Simulation summary

At the r2SCAN+U+rVV10 level, brownmillerite-type Co2O5Sr2 (Ima2) shows a ΔEf of -2.08 eV per atom.
According to r2SCAN+U+rVV10, the thallium cobalt chloride Tl3CoCl5 (P2221) has a ΔEf of -1.10 eV per atom.
According to DFT-r2SCAN, NaLuCr2O8 (I-4m2) has a crystal density of 4.67 g/cm3, a decomposition energy (negative if stable) of -37 meV atom⁻¹ and a cohesive energy of 5.29 eV per atom.
According to DFT-HSE06, Ba3GaGeH5 (R3m) has a calculated lowest direct bandgap of 1.18 eV.
According to a learned potential, on a structure that the potential relaxed and DFT didn't, Li2VPO4F2 (P1) has an equilibrium volume V0 from ML force field relaxation only (no DFT relaxation) of 9.52 A^3/atom, a MLFF formation energy E_form of the MLFF-optimised structure without DFT re-optimisation of -2.824 eV per atom and a MLP-predicted formation energy with respect to competing phases for a structure relaxed by the MLP only, without DFT of 38 meV atom⁻¹.
According to r2SCAN+U, the rubidium titanium fluoride Rb4Ti3F12 (I4/mmm) has a crystal density of 3.89 g/cm3 and a D(EF) of 0.523 per eV per atom.
At the DFT-r2SCAN level, the uranium oxide UO3 (P2/m) shows a ΔEf of -3.20 eV per atom. As measured, UO3 (phase not stated) has a formation enthalpy of -1230.7 kJ/mol, or -3.1888 eV/atom (298 K).
According to r2SCAN+U, Ag3Cr2F12 (P-3) has a largest site-resolved magnetic moment of 2.22 μB and a μ_0M_s of 0.10 T.
According to DFT-r2SCAN, the rubidium strontium fluoride RbSrF3 (Pm-3m) has a net magnetization of 0.00 Bohr magnetons per atom.
At the r2SCAN+U level, the strontium vanadium fluoride SrVF4 (Cmc21) shows a largest site-resolved magnetic moment of 2.24 μB, a μ_0M_s of 0.00 T and an energy by which FM order is favored over the best competing order of -9 meV per magnetic atom.
At the r2SCAN+rVV10 level, H3MnO4Tl (C2) shows a crystal density of 5.93 g/cm3, a decomposition energy (negative if stable) of 41 meV atom⁻¹ and a cohesive energy of 4.01 eV per atom.
According to r2SCAN+rVV10, MnVO4 (P21/c) has a crystal density of 4.96 g/cm3, a cohesive energy of 5.69 eV per atom and a D(EF) of 0.13 per eV per atom.